Simulation summary

r2SCAN+rVV10 gives a neutral Pb atom on Si's site in clean Si(001)-(2×1) under +3.0% biaxial strain (in-plane supercell area 2.51 nm²) a mean length of the Pb atom's bonds to the host (in the top atomic layer) of 2.80 Å, a mean length of the Pb atom's bonds to the host (in the second atomic layer) of 2.69 Å, a mean length of the Pb atom's bonds to the host (in the third atomic layer (between the dimer rows)) of 2.66 Å, a mean length of the Pb atom's bonds to the host (in the third atomic layer (under a dimer row)) of 2.85 Å, a mean length of the Pb atom's bonds to the host (in the fourth atomic layer (between the dimer rows)) of 2.64 Å and a mean length of the Pb atom's bonds to the host (in the fourth atomic layer (under a dimer row)) of 2.62 Å.